Computed values

[r²SCAN+D4+SOC] MgCd3STe3 (P3m1), (11-20) surface, 6.7 Å film (remark: doubtful: it includes the strain energy of another functional's geometry): E_surf = 0.3 J/m2
[PBEsol] cubic CuGa4AlO8 (F-43m), V_O^{×} defect (next to 1 Cu and 3 Ga), simulation box of 28 atoms: density of states N(E) averaged over approximately EF ± 0.4 eV = 0.072 states/eV per atom
[TM] tetragonal Sr2MnCu3As4 (P-4m2), Au_Cu defect (5-fold site), dopant: Au, 16.7% (remark: not the ground state): density of states N(E) averaged over approximately EF ± 0.4 eV = 0.310 states/eV per atom, spin polarization around the Fermi energy = -17.56 %, total spin magnetic moment of the cell = 9.445 μ_B, maximum local spin moment = 3.958 μ_B
[PBEsol] tetragonal ordered Hf0.5Zr1.5Pd (P4mm), (110) surface, film thickness 4.7 Å: work function = 4.0 eV
[r²SCAN] BaBi2 (I41/amd): calculated band gap = 0.0 eV
[r²SCAN] monoclinic TaIrO4 (C2/m), Ir_Ta^{×} defect, vs. pure elements, 48 atoms/cell: energy of formation = 9.1 eV
[HISS] cubic MgTi3C (Pm-3m), Pb_Mg defect, substitution level 1/7: density of states N(E) averaged over approximately EF ± 0.4 eV = 0.408 states/eV per atom
[PBEsol] tetragonal Y5GeTe4 (I4/m), (001) surface, film thickness 9.0 Å: E_surf = 0.5 J/m2
[MS-PBEl] ZrReSe4 (C2/m), sheet, 1 layer (remark: doubtful: the cells may differ in a second way, such as a distortion that only some of them made, so their differences needn't come from the stated change): density of states N(E) averaged over approximately EF ± 0.2 eV = 0.471 states/eV per atom
[PBEsol] orthorhombic BaSr3Ca4Bi4S2 (Amm2): atomic volume = 34 Å3/atom
[HSE06] tetragonal RbMgBi (P4/nmm), V_Mg^{×} defect, vs. pure elements, 24 atoms/cell (remark: doubtful: it includes the strain energy of another functional's geometry): energy of formation = 2.5 eV
[r²SCAN] cubic V3Fe (Pm-3n), Al_Fe defect, substitution level 1/8: lattice parameter a = 4.636 Å, mean dopant–neighbour distance over the 12 closest atoms = 2.652 Å, atomic volume change ΔΩ/Ω0 = 1.392 %
[PBEsol] trigonal Zr2TiCN2 (P3m1): density of states N(E) averaged over approximately EF ± 0.4 eV = 0.324 states/eV per atom
[rev-vdW-DF2] tetragonal Pd3AgCu2 (P4/mmm), V_Ag^{×} defect, vs. pure elements, 24 atoms/cell (remark: doubtful: it includes the strain energy of another functional's geometry): energy of formation = 1.6 eV
[r²SCAN] monoclinic Cd2Zn2Se3Te (Pm): lattice parameter a = 7.343 Å, lattice constant b = 4.234 Å, unit cell dimension c = 13.96 Å
[B1WC] cubic Ba2LaFeO6 (Fm-3m) (remark: not the ground state): total magnetic moment per atom = 0.3 Bohr magnetons per atom